DFT results

GeHf₄SnN₈ (space group #6) by r²SCAN (remark: doubtful: it includes the strain energy of another functional's geometry) → energy of mixing from GeSn5N8 and GeHf5N8 in the Pm structure 4.082 meV/atom